Task: estimate the SevenNet-l3i5 (machine-learned potential) result for Ta7Co6 (R-3m) (+1% biaxial strain in the (0001) plane).
Answer: E$_{strain}$ 2.696 meV atom⁻¹ and mean in-plane normal stress in the tension-positive convention 2.962 GPa

Q: What does MS1 give for Co2Pt4AuNi (P4mm)?
A: The magnetization M is 0.78 μB per atom.

Q: What does SG4 give for hexagonal Cd$_{3}$Ru$_{2}$Y (P6/mmm) (pressurized to 15 GPa)?
A: The N(E) within ~0.2 eV of E$_{F}$ is 0.867 states/eV per atom.

Task: estimate the HSE06+D3 result for C10H7F2N3O (P-1) (at 2 GPa).
Answer: longest N–neighbour distance in the first coordination sphere 1.431 Å and ΔV/V$_{0}$ -10.37 %

Q: What does DFT-PBEsol give for V7Ga2O6 (C2/m)?
A: The V/N is 10.4 Å³/atom.

Task: estimate the DFT-PBEsol result for Ca4Au3Sb (I4/mmm) (remark: without LO-TO splitting).
Answer: highest optical phonon frequency at Γ 233 1/cm

Q: What does rev-vdW-DF2 give for trigonal HfPtS$_{6}$Sn (P3m1)?
A: The electron effective mass m* is 0.50 m_e.

Task: estimate the DFT (LDA) result for tetragonal Fe$_{2}$Ni$_{4}$PdPt (P4/mmm).
Answer: ΔE$_{f}$ -0.07 eV/atom

Task: estimate the r2SCAN+D3(BJ) result for CdAl2O4 (R3m).
Answer: harmonic mean of the directional hole effective masses 4.623 m_e

Task: estimate the HISS result for tetragonal Cl$_{2}$Rb (I4/mmm) (under biaxial strain of +1.5% in the (110) plane).
Answer: electron effective mass m* 1.38 m_e

Q: What does DFT-PBEsol give for hexagonal CNi$_{3}$ (P6$_{3}$22) (under biaxial strain of +2.25% in the (10$\bar{1}$0) plane)?
A: The V/N is 9.7 Å³/atom.

Task: estimate the r2SCAN-L result for trigonal O$_{2}$TeYb$_{2}$ (P$\bar{3}$m1) (pressurized to 3 GPa) (remark: 4f levels left out).
Answer: calculated minimum direct band gap 0.808 eV

Task: estimate the r2SCAN+SOC result for orthorhombic CdCu$_{2}$SnTe$_{4}$ (Aem2).
Answer: N(E) within ~0.4 eV of E$_{F}$ 0.288 states/eV per atom

Q: What does DFT-r2SCAN give for monoclinic Cd$_{3}$S$_{2}$Te (Cm) (under biaxial strain of +1.5% in the (001) plane)?
A: The harmonic mean of the directional hole effective masses is 0.293 m_e, the E$_{strain}$ is 3.063 meV atom⁻¹ and the mean in-plane normal stress in the tension-positive convention is 1.283 GPa.

Q: What does DFT (LDA) give for TiNbSe (P4/nmm) (remark: doubtful: it includes the strain energy of another functional's geometry)?
A: The ΔE$_{f}$ is -0.79 eV/atom.

Task: estimate the PET-OMat-S (machine-learned potential) result for rhombohedral Mo$_{5}$Ta$_{2}$ (R$\bar{3}$m).
Answer: lowest optical-branch frequency at the BZ center (negative for an imaginary mode) 139.2 1/cm

Task: estimate the DFT-r2SCAN result for keatite (SiO2) (P43212) (-0.75% uniaxial strain along [001]).
Answer: electron effective mass m* 0.53 m_e
In the lab, SiO2 (amorphous) shows an electron mass of 0.5 m_e (film, tunnelling effective mass, thermally grown thin oxide, Fowler-Nordheim tunnelling).

Q: What does r2SCAN+rVV10 give for orthorhombic ordered W$_{0.5}$Mo$_{0.5}$Se$_{2}$ (Cmm2)?
A: The ΔE$_{f}$ is -0.67 eV/atom.

Q: What does DFT-PBEsol give for monoclinic Au$_{8}$GaZn$_{2}$ (C2/m)?
A: The bulk modulus K is 135 GPa.

Q: What does PET-MAD-S 1.6+D3(BJ) (machine-learned potential) give for NaMg2InSe4 (Aem2)?
A: The ΔE$_{f}$ is -1.20 eV/atom.

Q: What does DFT-HSE06 give for CaAgBi2 (P4/nmm)?
A: The V/N is 27.2 Å³/atom.

Task: estimate the AM05 result for monoclinic BiBrCaSe$_{2}$ (C2/m) (under biaxial strain of -0.75% in the (001) plane).
Answer: calculated electronic band gap 1.54 eV

Task: estimate the DFT-r2SCAN result for NbAs2 (C2/m) (started as C2).
Answer: bulk modulus K 135 GPa

Task: estimate the MACE-MPA-0 (machine-learned potential) result for Al6TeO12 (R-3).
Answer: c$_{44}$ 138.6 GPa, Poisson's ratio from the Hill-averaged bulk and shear moduli 0.289, longitudinal acoustic velocity (polycrystalline average) 9.009 km/s, shear sound speed (polycrystalline) 4.905 km/s and Debye temperature from elastic wave velocities 773.4 K